[r²SCAN] InN, antimony replacing nitrogen, 1 out of 18: calculated electronic gap between occupied and empty levels = 0.000 eV